Formula, Space group, Theory, Average volume per atom [Å³/atom]
La4NiPt3Bi4, P-43m, PBEsol, 26.4